Computed values

adsorbate-free W(110), surface W atom (bonded to 10 W, and to Cl and Ti of the adsorbate; level with the adsorbate-free surface's top heavy atom; one of 4 alike) beside reacted TiCl4 (split into Cl2Ti (on W) and 2 × Cl (on W)), at a coverage of 0.88/nm²
functional: r2SCAN on r2SCAN+rVV10 geometries
remark: other products may be lower
ground-state QTAIM charge of W: -0.03 e
q_Bader(W) with the core hole (hole charge included): -0.61 e
spread of the W 4f7/2 initial-state shifts across like atoms (highest minus lowest): 0.35 eV